{"formula": "ZrScRu6C2", "sg": "P4/mmm, no. 123", "case": "1:1 superlattice", "xc": "PBE", "energy of formation [eV per atom]": -0.34}
{"formula": "LaScTaNbO8", "sg": "Cm, no. 8", "case": "2:2 superlattice", "xc": "r2SCAN+D3(BJ)-ATM", "remark": "doubtful: it includes the strain energy of another functional's geometry", "energy of formation [eV per atom]": -3.37}
{"formula": "PbZnO2", "sg": "P4mm, no. 99", "xc": "rev-vdW-DF2", "energy of formation [eV per atom]": -1.18}
{"formula": "HfZrV2Re2", "sg": "Imm2, no. 44", "case": "1:1 superlattice", "xc": "PET-OMAD-S (machine-learned potential)", "energy of formation [eV per atom]": -0.33}
{"formula": "ZrSnS2Se2", "sg": "P3m1, no. 156", "xc": "LDA", "remark": "doubtful: it includes the strain energy of another functional's geometry", "energy of formation [eV per atom]": -1.07}
{"formula": "Ga4P2SbAs", "sg": "Pm, no. 6", "case": "2:2 superlattice", "xc": "PBEsol", "energy of formation [eV per atom]": -0.25}
{"formula": "LaThZn4", "sg": "Pmmm, no. 47", "case": "1:1 superlattice", "xc": "MACE-MPA-0 (machine-learned potential)", "energy of formation [eV per atom]": -0.32}
{"formula": "CrSiMo2N4", "sg": "P-3m1, no. 164", "case": "2:2 superlattice", "xc": "PW91", "remark": "doubtful: it includes the strain energy of another functional's geometry", "energy of formation [eV per atom]": -0.41}
{"formula": "InGaAl2AsP2Sb", "sg": "Pm, no. 6", "case": "3:3 superlattice", "xc": "LDA", "remark": "doubtful: it includes the strain energy of another functional's geometry", "energy of formation [eV per atom]": -0.29}
{"formula": "ZrN", "sg": "P63/mmc", "xc": "SevenNet-l3i5 (machine-learned potential)", "energy of formation [eV per atom]": -1.37, "experiment": "ZrN (fcc metal lattice, Fm-3m): formation enthalpy -365.3 kJ/mol (298 K)"}
{"formula": "ZrSSe", "sg": "I212121, no. 24", "xc": "PBE", "energy of formation [eV per atom]": -1.15}
{"formula": "2H-CuGaO2", "sg": "P63/mmc", "xc": "RPBE+D3", "remark": "doubtful: it includes the strain energy of another functional's geometry", "energy of formation [eV per atom]": -1.28}
{"formula": "C15 HfNi2", "sg": "Fd-3m, no. 227", "xc": "MACE-MPA-0 (machine-learned potential)", "energy of formation [eV per atom]": -0.48}
{"formula": "Ga2AlInAs2Sb2", "sg": "Pm, no. 6", "case": "3:3 superlattice", "xc": "PBE", "remark": "doubtful: it includes the strain energy of another functional's geometry", "energy of formation [eV per atom]": -0.23}
{"formula": "Fe2PtPd", "sg": "Pmmm, no. 47", "xc": "PBEsol", "energy of formation [eV per atom]": -0.14}
{"formula": "In6N2P2SbAs", "sg": "P3m1, no. 156", "case": "1:1 superlattice", "xc": "r2SCAN", "remark": "doubtful: it includes the strain energy of another functional's geometry", "energy of formation [eV per atom]": -0.03}
{"formula": "Ni4SiGe3", "sg": "Pm, no. 6", "xc": "PET-OMat-S (machine-learned potential)", "energy of formation [eV per atom]": -0.33}
{"formula": "Ge4S2TeSe", "sg": "Pm, no. 6", "case": "2:2 superlattice", "xc": "r2SCAN", "remark": "doubtful: it includes the strain energy of another functional's geometry", "energy of formation [eV per atom]": -0.14}
{"formula": "AlInGa2SbAs3", "sg": "R3m", "case": "2 + 2 superlattice", "xc": "SevenNet-0+D3(BJ) (machine-learned potential)", "energy of formation [eV per atom]": -0.22}
{"formula": "Na2Bi2S3Te", "sg": "Cm, no. 8", "xc": "BLYP", "remark": "doubtful: it includes the strain energy of another functional's geometry", "energy of formation [eV per atom]": -0.68}
{"formula": "Bi2S3", "case": "2D form", "xc": "PBE+D3", "energy of formation [eV per atom]": -0.39}
{"formula": "NbMoSe4", "sg": "P-6m2, no. 187", "xc": "PBE+D3(BJ)", "energy of formation [eV per atom]": -0.76}
{"formula": "SnPbSSe", "sg": "Pmn21, no. 31", "case": "4:4 superlattice", "xc": "rVV10", "energy of formation [eV per atom]": -0.57}
{"formula": "NbW2CrAsP", "sg": "P4mm, no. 99", "case": "1:1 superlattice", "xc": "rev-vdW-DF2", "remark": "doubtful: it includes the strain energy of another functional's geometry", "energy of formation [eV per atom]": -0.15}